VMoAs₄ [No. 8], tin on the arsenic site (next to 3 As, 2 Mo and 1 V), 1/24 substitution by r²SCAN -> lattice parameter a 9.126 Å, b-axis length 3.335 Å, unit-cell parameter c 7.576 Å, doped-site bond distance d_avg, averaged over the 6 nearest neighbours 2.710 Å, per-atom volume change ΔV/V_0 1.196 %
hexagonal lithium peroxide [No. 194], calcium on the lithium site (site 1 of 2), 1/36 substitution by r²SCAN -> lattice parameter a 3.129 Å, unit-cell parameter c 7.768 Å, doped-site bond distance d_avg, averaged over the 6 nearest neighbours 2.246 Å, per-atom volume change ΔV/V_0 3.442 %
TaSe₂ (tantalum diselenide), chlorine on the selenium site in a sheet, 1/24 substitution by r²SCAN -> lattice parameter a 3.463 Å, out-of-plane distance between the outermost atoms 3.372 Å, doped-site bond distance d_avg, averaged over the 3 nearest neighbours 2.598 Å, change in the in-plane area per atom -0.279 %
HfTiSn [No. 194] by r²SCAN -> lattice parameter a 4.900 Å, unit-cell parameter c 5.771 Å, density 9.551 g/cm3, ⟨d_NN⟩ 2.848 Å, mean bond length at the Ti site for 11-fold coordination 3.123 Å, mean bond length at the Hf site for 11-fold coordination 3.028 Å
BaPt₃Cu₂ [No. 191], lanthanum on the barium site, 1/6 substitution by r²SCAN -> lattice parameter a 5.498 Å, unit-cell parameter c 4.106 Å, doped-site bond distance d_avg, averaged over the 18 nearest neighbours 3.311 Å, per-atom volume change ΔV/V_0 -0.613 %
SnCuCr₄Se₈ [No. 119], chlorine on the selenium site (next to 3 Cr and 1 Cu), 1/16 substitution by GGA-PBEsol -> lattice parameter a 7.490 Å, unit-cell parameter c 10.60 Å, doped-site bond distance d_avg, averaged over the 4 nearest neighbours 2.646 Å, per-atom volume change ΔV/V_0 1.609 %
In [Im-3m], La substituting for In, 1 in 32 by r²SCAN -> lattice parameter a 3.761 Å, doped-site bond distance d_avg, averaged over the 8 nearest neighbours 3.418 Å, per-atom volume change ΔV/V_0 -0.414 %
Rh₂ZnIn₅ [No. 84] by r²SCAN -> lattice parameter a 6.903 Å, unit-cell parameter c 7.204 Å
Mn₅Fe₅Ga₂ [No. 12], molybdenum on the iron site (next to 3 Fe, 3 Ga and 6 Mn), 10% Mo substitution by GGA-PBEsol (remark: doubtful) -> lattice parameter a 10.76 Å, b-axis length 3.577 Å, unit-cell parameter c 7.899 Å, doped-site bond distance d_avg, averaged over the 12 nearest neighbours 2.584 Å, per-atom volume change ΔV/V_0 1.834 %
HfTa₄C₅ (tetratantalum hafnium pentacarbide) [No. 87], fluorine on the carbon site (next to 2 Hf and 4 Ta), 1/15 substitution by r²SCAN -> lattice parameter a 7.153 Å, unit-cell parameter c 4.488 Å, doped-site bond distance d_avg, averaged over the 6 nearest neighbours 2.445 Å, per-atom volume change ΔV/V_0 1.319 %
Hf2Nb2CN2 [C2], P substituting for C, 1 in 5 by r²SCAN -> lattice parameter a 6.396 Å, b-axis length 9.041 Å, unit-cell parameter c 4.484 Å, doped-site bond distance d_avg, averaged over the 6 nearest neighbours 2.416 Å, per-atom volume change ΔV/V_0 2.780 %
In₂AlF₆ [No. 12] by r²SCAN -> lattice parameter a 7.868 Å, b-axis length 7.183 Å, unit-cell parameter c 4.757 Å, density 4.964 g/cm3, ⟨d_NN⟩ 1.872 Å, mean bond length at the Al site for 6-fold coordination 1.803 Å